Computed values

crystal  symmetry  case  method  remark  result
GaSb  F$\bar{4}$3m  Fe substituting for Ga at the Sb core of a 90° Shockley partial, Burgers vector 1/6⟨112⟩, line along ⟨110⟩, glide plane (111), core structure: glide set, with the double-period reconstruction, one defect per 17.3 Å of line  HSE06 on r2SCAN geometries  the same calculation in r2SCAN missed its lab check in Si; one charge is missing in this method; includes the potential of a charged line, which depends on the cell; an electronic state is unsure  binding energy to the dislocation (positive = attractive) at a Fermi level 0.1 eV above the VBM 0.62 eV; binding energy to the dislocation (positive = attractive) at a Fermi level 0.58 eV above the VBM 0.62 eV
Nb  Im$\bar{3}$m  substitutional Os on the Nb site at the 1/2⟨111⟩ screw dislocation, b = 1/2⟨111⟩, ξ ∥ ⟨111⟩, defect repeated periodically every 8.5 Å along the line  DFT-PBEsol  the same calculation in r2SCAN missed its lab check in other metals; only the best place tried, as it's hardly bound or is repelled  E$_b$ to the dislocation, positive if attractive -0.07 eV
Si  Fd$\bar{3}$m  Rh_Si at the 60° perfect dislocation, Burgers vector 1/2⟨110⟩, line along ⟨110⟩, glide plane (111), core structure: glide set, with a 5/7 ring and its core atoms paired along the line, one defect per 15.4 Å of line  DFT-r2SCAN  this method missed its lab check  defect–dislocation interaction energy at defect charge q = 0, with attraction counted as positive 1.11 eV; defect–dislocation interaction energy at defect charge q = -1, with attraction counted as positive 1.51 eV
SiC  F-43m  B on C's site at the C core of the 90° Shockley partial, Burgers vector 1/6⟨112⟩, line along ⟨110⟩, glide plane (111), core structure: glide set, with the double-period reconstruction, one defect per 12.3 Å of line  DFT-r2SCAN  this method missed its lab check in Si  defect–dislocation binding energy at midgap E$_F$, q = 0 at the core and q = -1 in the bulk, positive for attraction 1.56 eV; defect–dislocation interaction energy at defect charge q = +1, with attraction counted as positive 2.59 eV; defect–dislocation interaction energy at defect charge q = 0, with attraction counted as positive 2.00 eV; defect–dislocation interaction energy at defect charge q = -1, with attraction counted as positive 1.42 eV
Ta  Im-3m  interstitial S at the 1/2⟨111⟩ 71° mixed dislocation, Burgers vector 1/2⟨111⟩, line along ⟨111⟩, glide plane (110), one defect per 8.5 Å of line  DFT-PBEsol  the same calculation in r2SCAN missed its lab check  E$_b$ to the dislocation, positive if attractive 1.59 eV
Ge  Fd-3m  interstitial Ag at the 30° Shockley partial, Burgers vector 1/6⟨112⟩, line along ⟨110⟩, glide plane (111), core structure: glide set, with its core atoms paired along the line, one defect per 16.1 Å of line  DFT-r2SCAN  this method missed its lab check in Si  binding energy to the dislocation (positive = attractive) at a Fermi level 0.09 eV above the VBM 1.15 eV; binding energy to the dislocation (positive = attractive) at a Fermi level 0.23 eV above the VBM 1.15 eV
InP  F$\bar{4}$3m  C substituting for P at the In core of a 30° Shockley partial, Burgers vector 1/6⟨112⟩, line along ⟨110⟩, glide plane (111), core structure: glide set, with its core atoms paired along the line, one defect per 16.7 Å of line  HSE06 on r2SCAN geometries  the same calculation in r2SCAN missed its lab check in Si; includes the potential of a charged line, which depends on the cell  binding energy to the dislocation (positive = attractive) at a Fermi level 0.83 eV above the VBM 0.72 eV; binding energy to the dislocation (positive = attractive) at a Fermi level 1.33 eV above the VBM 0.04 eV
Au  Fm$\bar{3}$m  scandium replacing gold at the pure edge (1/2)⟨110⟩ dislocation, dislocation with b = 1/2⟨110⟩ lying along ⟨112⟩ in the (111) slip plane, defect–image distance 10.0 Å along the line  DFT-PBEsol  the same calculation in r2SCAN missed its lab check in other metals  E$_b$ to the dislocation, positive if attractive 0.07 eV
GaAs  F$\bar{4}$3m  interstitial Cu atom at the Ga-type core of the Frank partial of vacancy character, b = 1/3⟨111⟩, line direction ⟨110⟩, stacking fault on (111), lowest-energy core structure found, one defect per 16.0 Å of dislocation line  dielectric-dependent r2SCAN hybrid on r2SCAN geometries  the same calculation in r2SCAN missed its lab check in Si; includes the potential of a charged line, which depends on the cell  defect–dislocation interaction energy at defect charge q = +1, with attraction counted as positive 0.69 eV
GaP  F$\bar{4}$3m  interstitial Li at the perfect screw dislocation, Burgers vector 1/2⟨110⟩, line along ⟨110⟩, core structure: glide set, reconstructed with a double period, one defect per 15.4 Å of line  DFT-r2SCAN  this method missed its lab check in Si  defect–dislocation binding energy at midgap E$_F$, q = -1 at the core and q = +1 in the bulk, positive for attraction 0.85 eV; defect–dislocation interaction energy at defect charge q = +1, with attraction counted as positive 0.53 eV
CdTe  F$\bar{4}$3m  H interstitial at the Te-core 30° Shockley partial dislocation, Burgers vector 1/6⟨112⟩, line direction ⟨110⟩, glide plane (111), lowest-energy core found, one defect per 18.5 Å of line  dielectric-dependent r2SCAN hybrid on r2SCAN geometries  the same calculation in r2SCAN missed its lab check in Si; includes the potential of a charged line, which depends on the cell  defect–dislocation interaction energy at defect charge q = +1, with attraction counted as positive 1.25 eV
Al  Fm-3m  Nb on Al's site at the 1/2⟨110⟩ edge dislocation, Burgers vector 1/2⟨110⟩, line along ⟨112⟩, glide plane (111), one defect per 9.8 Å of line  DFT-PBEsol  the same calculation in r2SCAN missed its lab check; only the best place tried, as it's hardly bound or is repelled  E$_b$ to the dislocation, positive if attractive -0.04 eV
Ag  Fm-3m  Ru on Ag's site at the 1/2⟨110⟩ edge dislocation, Burgers vector 1/2⟨110⟩, line along ⟨112⟩, glide plane (111), one defect per 9.9 Å of line  DFT-PBEsol  the same calculation in r2SCAN missed its lab check  E$_b$ to the dislocation, positive if attractive 0.04 eV
W  Im$\bar{3}$m  Ar replacing W at a ⟨100⟩ dislocation of edge character, b = ⟨100⟩, ξ ∥ ⟨011⟩, (011) glide plane, defect repeated periodically every 8.9 Å along the line  RPBE on PBEsol geometries  the same calculation in r2SCAN missed its lab check  E$_b$ to the dislocation, positive if attractive 4.06 eV
ZnS  F$\bar{4}$3m  Li substituting for Zn at the S core of a 30° Shockley partial, Burgers vector 1/6⟨112⟩, line along ⟨110⟩, glide plane (111), core structure: glide set, unreconstructed, one defect per 15.2 Å of line  DFT-r2SCAN  this method missed its lab check in Si; only the best place tried, as it's hardly bound or is repelled; the clean core has a lower form, which was corrected for; includes the potential of a charged line, which depends on the cell  defect–dislocation binding energy at midgap E$_F$, q = +1 at the core and q = -1 in the bulk, positive for attraction -0.31 eV
Cu  Fm$\bar{3}$m  He interstitial at the (1/2)⟨110⟩ dislocation of 60° character, dislocation with b = 1/2⟨110⟩ lying along ⟨110⟩ in the (111) slip plane, defect–image distance 7.6 Å along the line  RPBE on PBEsol geometries  the same calculation in r2SCAN missed its lab check  E$_b$ to the dislocation, positive if attractive 0.88 eV
GaN  P6$_3$mc  Cu interstitial at an a-type TED, Burgers vector 1/3⟨11-20⟩, line along [0001], glide plane (1-100), core structure: 8 ring, one defect per 10.4 Å of line  HSE06 on r2SCAN geometries  the same calculation in r2SCAN missed its lab check in Si; the clean core has a lower form, which was corrected for; the core shifts or is rebuilt, so it depends on the defects' spacing  binding energy to the dislocation (positive = attractive) at a Fermi level 0.65 eV above the VBM 4.28 eV; binding energy to the dislocation (positive = attractive) at a Fermi level 2.84 eV above the VBM 5.80 eV
AlSb  F$\bar{4}$3m  H interstitial at the Al-core 30° Shockley partial dislocation, Burgers vector 1/6⟨112⟩, line along ⟨110⟩, glide plane (111), core structure: glide set, with its core atoms paired along the line, one defect per 17.5 Å of line  DFT-r2SCAN  this method missed its lab check in Si; includes the potential of a charged line, which depends on the cell  defect–dislocation binding energy at midgap E$_F$, q = +1 at the core and q = -1 in the bulk, positive for attraction 1.25 eV; defect–dislocation interaction energy at defect charge q = +1, with attraction counted as positive 1.81 eV; defect–dislocation interaction energy at defect charge q = -1, with attraction counted as positive 0.14 eV
AlN  P6$_3$mc  Ti substituting for Al at an a-type threading edge dislocation (TED), Burgers vector 1/3⟨11-20⟩, line along [0001], glide plane (1-100), core structure: 4 ring, one defect per 10.0 Å of line  HSE06 on r2SCAN geometries  the same calculation in r2SCAN missed its lab check in Si; the clean core has a lower form, which was corrected for  binding energy to the dislocation (positive = attractive) at a Fermi level 0.5 eV above the VBM 0.96 eV; binding energy to the dislocation (positive = attractive) at a Fermi level 3.72 eV above the VBM 2.00 eV
Pt  Fm$\bar{3}$m  gold replacing platinum at the pure edge (1/2)⟨110⟩ dislocation, dislocation with b = 1/2⟨110⟩ lying along ⟨112⟩ in the (111) slip plane, defect–image distance 9.6 Å along the line  DFT-PBEsol  the same calculation in r2SCAN missed its lab check in other metals  E$_b$ to the dislocation, positive if attractive 0.29 eV
AlAs  F$\bar{4}$3m  Fe substituting for Al at the Al core of a 30° Shockley partial, Burgers vector 1/6⟨112⟩, line along ⟨110⟩, glide plane (111), core structure: glide set, with its core atoms paired along the line, one defect per 16.1 Å of line  HSE06 on r2SCAN geometries  the same calculation in r2SCAN missed its lab check in Si; includes the potential of a charged line, which depends on the cell  defect–dislocation binding energy at midgap E$_F$, q = +1 at the core and q = -1 in the bulk, positive for attraction 0.56 eV; defect–dislocation interaction energy at defect charge q = -1, with attraction counted as positive 0.12 eV